crystal; space group; system; theory; average bond length change upon relaxation from the ideal cut [%]; greatest width of the nanowire between atomic centres [Å]
tetragonal Al3Hf; I4/mmm; unsupported Ø 0.97 nm nanowire with [110] axial orientation, made, D022 structure, 24 atoms per repeat, as Al18Hf6; DFT (r2SCAN); -1.6; 8.1